First-principles data

According to VASP (PBEsol), Ge-doped GaAs (2×10¹³ cm⁻³) under +0.6% strain (remark: the next with an even envelope) has a splitting to the next level of 15.7 meV.
At the VASP (r2SCAN) level, GaP doped with magnesium to a concentration of 1×10¹⁵ cm⁻³ at a strain of +0.5% (remark: the next with an even envelope) shows a splitting to the next level of 28.9 meV.